Calculated properties

Ge₃C, thin (112̄0)-oriented layer, roughly 7 Å in thickness, a {110} face of the cubic parent, outermost germanium substituted with tin; r²SCAN; calculated band gap: 0.00 eV
PbPt₁₀GeP₂ [I4/mmm, no. 139]; HSE06; calculated band gap: 0.00 eV
BiScS₃(100) surface [P2₁/m, no. 11], 12.2 Å slab; HSE06; calculated band gap: 1.48 eV
In₂ZnMgSi₂N₆ [P1, no. 1]; r²SCAN; calculated band gap: 2.27 eV
Ru₇Ti₅ [P3̄m1, no. 164]; MS0; calculated band gap: 0.00 eV
AlNi₇(100) surface [I4/mmm, no. 139], 5.2 Å slab; HSE06; calculated band gap: 0.00 eV
ZnBaO₂(100) surface [Pnma, no. 62], 6.0 Å slab; HISS+SOC; calculated band gap: 3.16 eV
Rb2Se5 [C2/m], (010) surface, 17.0 Å film; HSE12; calculated band gap: 1.85 eV